Simulation summary

At the r2SCAN level, interstitial H at the NiAl(110)/Ta-terminated WC-type TaN(0001) interface (lowest-energy site, one solute atom per 1.51 nm², 13:20 surface unit cell match, twist angle 16.1°, TaN strain 1.5% and -0.6%) (remark: an idealized interface, with no sites tried inside the TaN) shows a nearest Ni neighbour distance from the H solute of 1.73 Å, a nearest Ta neighbour distance from the H solute of 1.92 Å and a Voronoi cell volume of the H solute of 9.2 Å^3.